Computed values

crystal	symmetry	theory	result
AlGa3S2Se4	Cm, monoclinic	DFT-PBEsol	formation energy per atom -0.64 eV per atom
Ag2B	P-3m1, trigonal	hybrid DFT (HSE06)	K_0 107 GPa
Cd2ZnSeTeS	Cc, monoclinic	hybrid DFT (HSE06)	formation energy per atom -0.73 eV per atom
As2S2Te	R3m, rhombohedral	LC-ωPBE	theoretical lowest direct band-gap energy E_dir 5.311 eV